crystal & symmetry & case & functional & remark & formation energy above that of the most favorable Nb site, at the Co-rich extreme where the formation energy of a native defect falls to zero [eV] & formation energy above that of the most favorable Nb site, at the Si-rich extreme where the formation energy of a native defect falls to zero [eV] & formation energy relative to the most stable Nb site, at the midpoint of the chemical potential range [eV] \\
\hline
CoSi & P213 & Nb on Co's site & RPBE & not checked against measurements; it's magnetic in only some functionals & 2.88 & 0.00 & 1.16 \\